DFT results

| Formula | Space group | Case | Method | Remark | Result |
|---|---|---|---|---|---|
| Al$_{2}$BaSi$_{2}$(101) slab | I4/mmm, no. 139 | 12.0 Å film | GGA-PBEsol | - | surface formation energy 0.85 J m-2 |
| SnInZr(001) slab | Cmcm, no. 63 | 8.3 Å film | DFT-LDA | - | mean density of states in a window of roughly ±0.2 eV centred on E$_{F}$ 0.741 states/eV per atom |
| BiNbO4 | P-1 | Ir substituting for Nb (site 1 of 2), 1 in 4 | BEEF-vdW | - | computed E$_{gap}$ (HOMO-LUMO) 0.127 eV |
| AgScSrTe$_{3}$(100) slab | P2$_{1}$/m, no. 11 | 16.2 Å film | MS2 | - | ionisation energy 5.24 eV |
| MgAg2Cu | Fm-3m | (110) surface, 8.9 Å film | SOGGA | doubtful: it includes the strain energy of another functional's geometry | surface formation energy 1.21 J m-2 |
| Pb$_{4}$Mg$_{3}$S$_{3}$Se$_{4}$ | R3m, no. 160 | - | r²SCAN | - | computed max. energy gap near E$_{F}$ 0.626 eV; computed E$_{gap}$ (HOMO-LUMO) 0.626 eV |
| PtHf$_{2}$Ge$_{2}$ | C2/m, no. 12 | - | GGA-PBEsol | - | min. optical phonon freq. at Γ (imag. as negative) 65.03 1/cm |
| Sn$_{2}$ZnCd$_{3}$O$_{8}$ | Imm2, no. 44 | neutral antisite Cd on the Sn sublattice, 28-atom cell | DD-r2SCANH | doubtful: the moment doesn't fit the electron count, so bands are partly filled on this k-mesh | computed max. energy gap near E$_{F}$ 1.208 eV; computed E$_{gap}$ (HOMO-LUMO) 0.000 eV; net μ$_{spin}$ per cell 1 Bohr magnetons; largest on-site spin moment 0.652 Bohr magnetons |
| WHfSi | Pnma, no. 62 | substitutional Nb on the Hf site, 1 in 8 | r²SCAN | - | mean density of states in a window of roughly ±0.4 eV centred on E$_{F}$ 0.406 states/eV per atom |
| BaAgF5 | P-1 | Br substituting for F (site 2 of 5), 1 in 20 | HSE | - | computed max. energy gap near E$_{F}$ 4.252 eV; computed E$_{gap}$ (HOMO-LUMO) 2.484 eV |
| CuBiO2 | C2/m | (010) surface, 7.2 Å film | r²SCAN | - | electron affinity 2.99 eV |
| ZrSe$_{3}$ | - | substitutional Sb on the Se site (3-fold site) in a sheet, 16.7% Sb | DFT-LDA | doubtful: the cells may differ in a second way, such as a distortion that only some of them made, so their differences needn't come from the stated change | WF 5.31 eV |
| Co5Ga6 | Immm | (001) surface, 12.0 Å film | SOGGA | - | WF 4.73 eV |
| GaZn$_{2}$Co$_{2}$(100) slab | P4/mbm, no. 127 | 11.8 Å film | r²SCAN | doubtful | WF 4.19 eV |
| AgBO$_{2}$ | I$\bar{4}$2d, no. 122 | - | revTPSS | doubtful: it includes the strain energy of another functional's geometry | E$_{form}$ -1.37 eV atom⁻¹ |
| Ru$_{3}$OsTi$_{4}$Hf$_{8}$ | I4/mmm, no. 139 | - | BEEF-vdW | doubtful: the cell and its end members may not have kept one structure | mixing energy relative to Hf$_{2}$TiRu and Hf$_{2}$TiOs in the P4/mmm structure -0.744 meV atom⁻¹ |
| TiZrHfSe$_{6}$ | Cm, no. 8 | - | HSE06+D3(BJ) | - | computed VBM–CBM gap 0.66 eV |
| MoCu$_{2}$Se$_{4}$ | - | 2D sheet | HSE12s | - | computed max. energy gap near E$_{F}$ 1.627 eV; computed E$_{gap}$ (HOMO-LUMO) 1.627 eV |
| CuMgCa | P2$_{1}$/c, no. 14 | - | HSE | doubtful: it includes the strain energy of another functional's geometry | E$_{form}$ -0.11 eV atom⁻¹ |
| Ba4PtO6 | R-3c | neutral Ba interstitial, 44-atom cell | DFT-LDA | - | net μ$_{spin}$ per cell 2 Bohr magnetons; largest on-site spin moment 0.475 Bohr magnetons |
| HgZn4S2Te3 | Cm | (010) surface, 8.3 Å film | HSE | - | ionisation energy 5.90 eV |
| CoIrSrB$_{2}$ | I$\bar{4}$m2, no. 119 | - | PET-OMat-S (machine-learned potential) | - | min. optical phonon freq. at Γ (imag. as negative) 94.65 1/cm |
| V$_{2}$Cu$_{3}$O$_{8}$ | P2$_{1}$/c, no. 14 | substitutional Bi on the Cu site (site 1 of 2), 1 in 6 | r2SCAN+rVV10 | not the ground state | net μ$_{spin}$ per cell 4 Bohr magnetons; largest on-site spin moment 0.616 Bohr magnetons |
| Ir2Si | Pnma | (001) surface, 3.8 Å film | DFT-LDA | - | mean density of states in a window of roughly ±0.2 eV centred on E$_{F}$ 1.193 states/eV per atom |
| Ca3PBr3 | Pm-3m | - | GGA-PBEsol | - | bulk modulus K 40 GPa |
| ordered Sn$_{0.5}$Si$_{0.125}$Ge$_{0.375}$ | Pmm2, no. 25 | neutral Sn vacancy defect (site 4 of 4), 32-atom cell | r²SCAN | - | mean radial displacement of the defect's first coordination shell (positive outward) -0.656 angstrom; maximum displacement of a host atom from its unrelaxed position 2.236 angstrom |
| CoPt2Al | P4/mmm | neutral Co vacancy, 32-atom cell, from the pure elements | GGA-PBEsol | - | ΔE$_{f}$ 0.66 eV |
| Rh$_{3}$MnSc$_{2}$(010) slab | Cmmm, no. 65 | 19.7 Å film | HSEsol | doubtful: it includes the strain energy of another functional's geometry | surface formation energy 2.15 J m-2 |
| ordered Sn$_{0.5}$Si$_{2.5}$C | Pmm2, no. 25 | - | vdW-DF3-opt1 | - | computed VBM–CBM gap 0.00 eV |
| Fe$_{4}$ScSi$_{2}$ | P4$_{2}$/mnm, no. 136 | - | PBEsol+DMFT | - | largest lasting magnetic moment of any d shell in the paramagnetic regime 0.642 Bohr magnetons; max. instantaneous d moment 1.847 Bohr magnetons; effective mass enhancement 1.870 |
| Al2S3 | R-3 | - | HSE | - | unit cell dimension a 5.989 angstrom; length of lattice vector c 17.00 angstrom |
| Cd$_{2}$AlIr$_{21}$ | Immm, no. 71 | - | BEEF-vdW | doubtful: it includes the strain energy of another functional's geometry | mixing energy relative to Ir$_{7}$Cd and Ir$_{7}$Al in the Fm$\bar{3}$m structure -11.29 meV atom⁻¹ |